Calculated properties

| Formula | Case | Functional | Remark | Result |
|---|---|---|---|---|
| amorphous InGaZnO4 generated with a cooling rate of 3 K/ps | Ga atom (bonded to 5 O; to 6 O without the defect; 2.27 Å from the defect) at an O vacancy (charge +2; the missing O was bonded to 2 In and 2 Ga; nearest metals Ga at 2.0 Å, Ga at 2.3 Å, In at 2.5 Å, In at 2.5 Å and Ga at 3.0 Å) | r²SCAN | such values missed their lab check; a learned potential made the glass | gallium-71 quadrupolar coupling C_Q 13.3 MHz; η (EFG) 0.45 |
| amorphous In-Ga oxide (In:Ga = 1:1) | Ga atom (bonded to 5 O; 3.71 Å from the defect) at an O vacancy holding two H (charge 0; as two H on metals; the missing O was bonded to 1 In and 2 Ga; nearest metals Ga at 1.9 Å, Ga at 2.0 Å, In at 2.2 Å, In at 3.2 Å and Ga at 3.2 Å) | HSE06 on r²SCAN geometries | such values missed their lab check; a learned potential made the glass | gallium-71 quadrupolar coupling C_Q 17.0 MHz |
| amorphous In-Ga-Zn oxide (In:Ga:Zn = 1:3:2) | Ga atom (bonded to 4 O; 3.78 Å from the defect) at an O vacancy (charge +2; the missing O was bonded to 1 In and 2 Ga; nearest metals Ga at 2.2 Å, In at 2.6 Å, Ga at 3.0 Å, Zn at 3.4 Å and In at 3.5 Å) | r²SCAN | such values missed their lab check; a learned potential made the glass; includes a lasting rearrangement of the glass | gallium-71 quadrupolar coupling C_Q -7.2 MHz; η (EFG) 0.61 |
| amorphous In-Ga-Zn oxide (In:Ga:Zn = 2:1:2) | Ga atom (bonded to 4 O; 3.73 Å from the defect) at interstitial H (charge -1; as a hydroxyl; nearest metals Ga at 2.5 Å, Ga at 2.6 Å, Zn at 2.7 Å, Zn at 2.7 Å and Zn at 3.0 Å) | HSE06 on r²SCAN geometries | such values missed their lab check; a learned potential made the glass; it may ionize in a larger cell; metals trap two of the electrons, and in HSE06 such forms are almost never as stable as charge +1; includes a lasting rearrangement of the glass; the sign means little, as η is near 1 | gallium-71 quadrupolar coupling C_Q 12.5 MHz |